First-principles data

According to hybrid DFT (HSE06), Nb3W3Mo2 (space group Cmm2, no. 35) has an average DOS within approximately ±0.2 eV of the Fermi level of 0.488 states/eV per atom.
At the vdW-DF-cx level, AlW4 (space group I4/m, no. 87) shows a volume of 15.5 Å³ per atom.
At the r²SCAN+D3(BJ) level, Pt3SSe5 (space group P31m, no. 157) shows a bulk modulus of 46 GPa.
At the SevenNet-l3i5 (machine-learned potential) level, Y3TiO (space group Pm-3m) shows a modulus of rigidity (Hill average) of 30.26 GPa, a Hill-averaged Young's modulus of 82.52 GPa, an elastic tensor component C11 of 144.2 GPa, an elastic tensor component C12 of 79.12 GPa, an elastic tensor component C44 of 28.83 GPa and a Poisson's ratio (Hill) of 0.364.